Calculated properties

We ran WC on ZrTiS4 (space group P21212) and found that its formation energy from the elements is -1.5 eV atom⁻¹.